DFT results

a-InGaZnO<sub>4</sub>, Ga atom (bonded to 4 O; 2.46 Å from the defect) at interstitial H (charge -1; as a hydroxyl; nearest metals Ga at 2.5 Å, Ga at 2.7 Å, In at 2.8 Å, Ga at 3.2 Å and Zn at 3.2 Å); HSE06 on r2SCAN geometries (remark: such values missed their lab check; a learned potential made the glass; it may ionize in a larger cell; metals trap two of the electrons, and in HSE06 such forms are almost never as stable as charge +1; includes a lasting rearrangement of the glass); ⁷¹Ga NMR quadrupolar coupling parameter C_Q: 14.7 MHz
HF adsorbed on fluorinated hexagonal La2O3(0001), with 15.0 F per nm², coverage 0.83 per nm², intact; rev-vdW-DF2//r2SCAN+rVV10 (remark: not checked against measurements; one of several forms of this termination; the surface is metastable, as it has a lower form); adsorption energy, negative when adsorption is favourable: -0.55 eV
product complex for the gas-phase silylation reaction Hf(CH<sub>3</sub>O)<sub>4</sub> + Si<sub>2</sub>H<sub>6</sub> → Hf(CH<sub>3</sub>O)<sub>3</sub>(SiH<sub>3</sub>) + SiH<sub>3</sub>OCH<sub>3</sub>, singlet; ωB97X-D3(BJ); entropy difference ΔS vs. free reactants (298 K, 1 bar): -168.1 J/(mol K); length of the additional O-Si bond between the two reactants: 1.99 Å; Mayer bond order for the additional inter-reactant O-Si bond: 0.47; net Hirshfeld charge on the first reactant moiety: 0.21 e
gaseous SiH2(SH), name: dihydrido(sulfanyl)silicon; binary-encounter-Bethe (BEB) theory on Hartree-Fock orbitals with an ωB97M-V threshold (remark: not checked against measurements); total ionisation cross section σ<sub>ion</sub> for 10 eV electrons: 0.320 Å²; total ionisation cross section σ<sub>ion</sub> for 12 eV electrons: 0.789 Å²; total ionisation cross section σ<sub>ion</sub> for 15 eV electrons: 1.97 Å²; total ionisation cross section σ<sub>ion</sub> for 20 eV electrons: 4.07 Å²; total ionisation cross section σ<sub>ion</sub> for 30 eV electrons: 6.65 Å²; total ionisation cross section σ<sub>ion</sub> for 50 eV electrons: 8.23 Å²
amorphous In-Ga-Zn oxide (In:Ga:Zn = 1:1:2), In atom (neighbours O at 2.08, 2.14, 2.23, 2.26, 2.27 and 2.36 Å; nearest metal Zn at 2.99 Å; 5.22 Å from the defect) at an O vacancy holding one H (charge 0; as H on metal; the missing O was bonded to 1 Ga and 2 Zn; nearest metals Ga at 1.8 Å, Zn at 2.1 Å, Zn at 2.7 Å, Zn at 2.8 Å and Zn at 3.7 Å); HSE06 on r2SCAN geometries (remark: not checked against measurements; a learned potential made the glass; it may ionize in a larger cell; this method's Ga and In couplings were 30 to 70% too small in two measured radicals; the isotropic part lacks core polarization; this form is never the stable one in HSE06); ¹¹⁵In hyperfine tensor average (A<sub>xx</sub> + A<sub>yy</sub> + A<sub>zz</sub>)/3: 119 MHz; weakest principal hyperfine coupling to the indium-115 nucleus: 117 MHz; middle eigenvalue of the In-115 hyperfine matrix (ordered by magnitude): 117 MHz; ¹¹⁵In A-tensor principal value (largest by absolute value): 122 MHz
Σ3 (112)[1-10] symmetric tilt grain boundary (coherent twin) in bcc W; PBEsol with spin–orbit coupling + Landauer transport (remark: the same calculation in r2SCAN missed its lab check); RA product: 1.19 fΩ m²; average probability of electron reflection: 48.2 %; Landauer G/A: 0.4048 ×10¹⁵ S/m²
C54 TiSi2(001) / one sheet of h-BN / C54 TiSi2(001) junction, listed from the bottom up, matched at 1:4:1 surface cells, strained by up to 2.8%, each crystal's close-packed rows turned from the last one's by 29° then 29°, with a the shortest axis and c the longest, taking the sheet's zigzag rows; PBEsol + Landauer transport (remark: the same calculation in r2SCAN missed its lab check on sharp joins of pure metals; an idealized interface); RA product: 6.72 fΩ m²; average probability of electron reflection: 77.4 %; Landauer G/A: 0.1152 ×10¹⁵ S/m²
AlBrI_ad → AlBr_ad + I_ad on Al-terminated γ-TiAl (110); r2SCAN+rVV10//rev-vdW-DF2 (remark: the same calculation in rev-vdW-DF2 missed its lab check; the slab's lower magnetic state isn't used); activation energy from the adsorbed reactant: 0.25 eV
two-step thermal ALD of molybdenum on Mo(110) (cyclopentadienylmolybdenum tricarbonyl hydride, then H<sub>2</sub>O), doses: 10 Pa for 2 s then 100 Pa for 10 s, with 5 s purges; a mean-field microkinetic model on r2SCAN+rVV10//rev-vdW-DF2 (worse than guessing on published processes) (remark: this model missed its lab check; the model has no sink for the precursor's carbon, so any that stays limits growth; saturation is unsure, as dense layers rebuild the surface; self-limited growth, with solid MoC favoured); net growth per cycle (GPC) of Mo at 400 °C: 0.15 atoms/nm²
N4 Si3, lattice N atom given an initial recoil energy, β-Si3N4 structure, off the threefold axes, bonded to 3 Si, 182-atom cell at 0 K, kicked along [0.1 -0.05 -0.05 1], 38° from pointing at a bonded neighbour, on a line that passes 1.1 Å from the Si atom 1.4 Å ahead, one trajectory after a recoil of 20.6 eV; r2SCAN molecular dynamics; residual N vacancy count: 1; residual Si vacancy count: 0.00; total number of atoms left in interstitial, off-lattice or antisite positions: 2; number of same-species replacements: 0.00; final distance of the primary recoil atom from its original lattice site: 3.7 Å
isolated system of one neutral gallium atom and one neutral platinum atom, lowest electronic state found, classical scattering by the repulsive part of the potential, by centre-of-mass energy; scalar-relativistic LDA (remark: not checked against measurements); diffusion cross section at 100 eV: 4.54 Å²; diffusion cross section at 300 eV: 2.98 Å²; diffusion cross section at 1000 eV: 1.69 Å²; diffusion cross section at 3000 eV: 0.951 Å²
c-BP, Ti interstitial defect; r2SCAN with HSE06 band edges (remark: a lower state may be missing; such peaks were too low in GaN); emission peak energy for radiative electron capture in charge state +2: 1.46 eV